DFT results

InGaZnO$_4$ in a low-density amorphous state at 5.53 g/cm³, O atom (bonded to 2 In and 1 Zn at 1.87 to 2.08 Å), melt-quench model no. 6, without defects
functional: HSE06 on r2SCAN geometries
remark: such values missed their lab check; a learned potential made the glass
¹⁷O C_Q: 4.80 MHz